Simulation summary

crystal & system & theory & remark & ΔETS relative to the clean surface (gas-phase reference for both) [eV] \\
\hline
the reaction AlH(CH3)2* → AlH(CH3)* + CH3* on Al-terminated θ-CuAl2(001) precovered with 2.2 dmap per nm² & 1.83 nm² cell, dmap: 1-dimethylamino-2-propoxide & optB88-vdW//rev-vdW-DF2 & the same calculation in rev-vdW-DF2 missed its lab check on clean surfaces' barriers; the surface itself rearranges; the layer rearranges into a higher form than its reference, and a lower one may exist; it binds differently on the clean surface; the clean surface's cell may differ in width & 0.74 \\
reaction Co(iPr-amd)2* → Co(iPr-amd)* + iPr-amd* on Co/Si-terminated CoSi(100) precovered with 1.9 N(CH3)2 per nm² & 1.56 nm² cell, iPr-amd: N,N'-diisopropylacetamidinate & r²SCAN+rVV10//rev-vdW-DF2 & the same calculation in rev-vdW-DF2 missed its lab check on clean surfaces' barriers; the barrier may be far too high, as the path may not begin at the reactant's lowest pose; the surface itself rearranges; the energy of spin polarization is rev-vdW-DF2's; the layer rearranges into a higher form than its reference, and a lower one may exist; the clean surface was searched harder than the layer; only an estimate, as no saddle converged; the slab's lower magnetic state isn't used; may be off by tenths of an eV, from the treatment of spin; may be bound too weakly, as this method favours another spin; the clean surface's value is doubtful; it binds differently on the clean surface & 3.97 \\
transfer of one hydrogen atom from H2O2* to the surface, leaving OOH*, on Rh(111) initially covered with 1.9 EtCp groups/nm² & periodic surface cell of 1.57 square nanometres & r²SCAN+rVV10//rev-vdW-DF2 & the same calculation in rev-vdW-DF2 missed its lab check on clean surfaces' barriers; the slab's lower magnetic state isn't used; a reactant or product has no intact minimum; the clean surface's cell may differ in width; the clean surface's value is doubtful & 0.15 \\
H-abstraction step of adsorbed Mo((CH3)3CN)2(N(CH3)2)2 on Mo(110) at an B areal density of 24.0 nm⁻², yielding Mo((CH3)3CN)2(CH3NCH2)(N(CH3)2)* and H* & periodic surface cell of 1.75 square nanometres & RPBE//rev-vdW-DF2 & the search may have missed a lower arrangement of the layer; the clean surface's cell may differ in width & 0.16 \\
reaction Ru(CH3)Cp(CO)2* → Ru(CH3)(CO)2* + (Cp)* on Ru(0001) precovered with 10.1 H per nm² & periodic surface cell of 1.59 square nanometres & r²SCAN+rVV10//rev-vdW-DF2 & the same calculation in rev-vdW-DF2 missed its lab check on clean surfaces' barriers; the search may have missed a lower arrangement of the layer; DFT didn't follow the whole path; the clean surface's value is doubtful; it binds differently on the clean surface & 0.41 \\
the reaction IrF6* → IrF5* + F* on Ir(211) precovered with 11.0 F per nm² & 1.09 nm² cell & rev-vdW-DF2 & this method missed its lab check on clean surfaces' barriers; the barrier may be too high, as the path starts above the reactants' lowest state; the layer rearranges into a higher form than its reference, and a lower one may exist; a lower path, on which other bonds change too, may exist; it binds differently on the clean surface & 3.24 \\
reaction Ni(CH2CHCH2)(Cp)* → Ni(CH2CHCH)(Cp)* + H* on Ni/Si-terminated NiSi(111) precovered with 7.8 Ni per nm² & periodic surface cell of 1.16 square nanometres & optB88-vdW//rev-vdW-DF2 & the same calculation in rev-vdW-DF2 missed its lab check on clean surfaces' barriers; the barrier may be far too high, as the path may not begin at the reactant's lowest pose; the clean surface was searched harder than the layer; it binds differently on the clean surface & -2.00 \\
reaction Ni(Me-amd)2* → Ni(CH3NC(CH3)NCH2)(Me-amd)* + H* on Al/Ni-terminated NiAl(110) precovered with 21.9 Ni per nm² & 1.64 nm² cell, Me-amd: N,N'-dimethylacetamidinate & r²SCAN+rVV10//rev-vdW-DF2 & the same calculation in rev-vdW-DF2 missed its lab check on clean surfaces' barriers; may include the slab's own magnetism; the program warned about an electronic state; the clean surface was searched harder than the layer; it binds differently on the clean surface & -1.15 \\
Ni(CH2CHCH2)2* → Ni(CH2CHCH2)(CH2CHCH)* + H* on the Ni-terminated (100) surface of δ-Ni2Si (b < a < c setting) with 2.9 N(CH3)2/nm² preadsorbed & periodic surface cell of 1.05 square nanometres & r²SCAN+rVV10//rev-vdW-DF2 & the same calculation in rev-vdW-DF2 missed its lab check on clean surfaces' barriers; the layer rearranges into a higher form than its reference, and a lower one may exist; it binds differently on the clean surface & 1.46 \\
*Si3H8 decomposition to *SiH3SiH2 + *SiH3 over the Si-terminated (10-12) facet of NbSi2 already covered by 5.2 I adatoms per nm² & periodic surface cell of 1.53 square nanometres & RPBE//rev-vdW-DF2 & DFT didn't follow the whole path; it binds differently on the clean surface; the clean surface's value is doubtful & 2.03 \\
the reaction TiBr4* → TiBr3* + Br* on Al-terminated γ-TiAl(110) precovered with 6.6 C2H5 per nm² & 1.37 nm² cell & optB88-vdW//rev-vdW-DF2 & the same calculation in rev-vdW-DF2 missed its lab check on clean surfaces' barriers; the barrier may be too high, as the path starts above the reactants' lowest state; the surface itself rearranges; the layer rearranges into a higher form than its reference, and a lower one may exist; may include a further rebuilding of the surface; it binds differently on the clean surface & 3.36 \\
reaction SiH3N(CH3)2* → SiH2N(CH3)2* + H* on Si-terminated IrSi(011) (axes b < a < c) precovered with 7.6 Cl per nm² & periodic surface cell of 1.57 square nanometres & rev-vdW-DF2 & this method missed its lab check on clean surfaces' barriers; the layer rearranges into a higher form than its reference, and a lower one may exist; it binds differently on the clean surface; the clean surface's value is doubtful & 1.41 \\
Si3H8* → SiH3SiHSiH3* + H* on Si-terminated tetragonal WSi2(112) with 9.6 preadsorbed Si atoms/nm² & periodic surface cell of 1.24 square nanometres & r²SCAN+rVV10//rev-vdW-DF2 & the same calculation in rev-vdW-DF2 missed its lab check on clean surfaces' barriers; it binds differently on the clean surface & -0.22 \\
reaction HI* → H* + I* on Ru/Si-terminated CsCl-type RuSi(110) precovered with 5.1 I per nm² & periodic surface cell of 0.97 square nanometres & optB88-vdW//rev-vdW-DF2 & the same calculation in rev-vdW-DF2 missed its lab check on clean surfaces' barriers; the clean surface's value is doubtful & 0.25 \\
elementary step Al(CH3CH(CH2)CH3)3(ads) → Al(CH3CH(CH2)CH3)2(ads) + CH3CH(CH2)CH3(ads) on Br-precovered Al3Sc(111) (mixed Al–Sc termination, 6.9 Br nm⁻²) & periodic surface cell of 2.03 square nanometres & rev-vdW-DF2 & this method missed its lab check on clean surfaces' barriers; it binds differently on the clean surface & 1.63 \\
SiHCl3* → SiHCl2* + Cl* on Si-terminated Mo3Si(110) with 8.9 Cl nm⁻² preadsorbed & periodic surface cell of 1.35 square nanometres & RPBE//rev-vdW-DF2 & the saddle has no imaginary mode on a rigid slab; the surface itself rearranges; the layer rearranges into a higher form than its reference, and a lower one may exist; DFT didn't follow the whole path; the saddle is mainly another motion than the bond's breaking; it binds differently on the clean surface; the clean surface's value is doubtful & 4.71 \\
SiH2I2(ads) → SiHI2(ads) + H(ads) on Si-terminated PtSi(011), axes b < a < c, at an Si precoverage of 15.8 nm⁻² & periodic surface cell of 1.58 square nanometres & RPBE//rev-vdW-DF2 & the search may have missed a lower arrangement of the layer; it binds differently on the clean surface & 0.07 \\
reaction SiH3N(CH3)2* → SiH2N(CH3)2* + H* on Si-terminated MnP-type RhSi(011) (axes b < a < c) precovered with 12.6 Si per nm² & periodic surface cell of 1.58 square nanometres & rev-vdW-DF2 & this method missed its lab check on clean surfaces' barriers; the search may have missed a lower arrangement of the layer; it binds differently on the clean surface & 1.22 \\
splitting of surface-bound Si2H6 into adsorbed SiH3SiH2 and one hydrogen adatom on the silicon-terminated (10-12) face of TaSi2 precovered with 7.9 bromine atoms per square nanometer & periodic surface cell of 1.53 square nanometres & r²SCAN+rVV10//rev-vdW-DF2 & the same calculation in rev-vdW-DF2 missed its lab check on clean surfaces' barriers; the layer has a lower arrangement that the search missed; the saddle has no imaginary mode on a rigid slab; the surface itself rearranges; the layer rearranges into a higher form than its reference, and a lower one may exist; may include a further rebuilding of the surface; DFT didn't follow the whole path; it binds differently on the clean surface; the clean surface's value is doubtful & 2.09 \\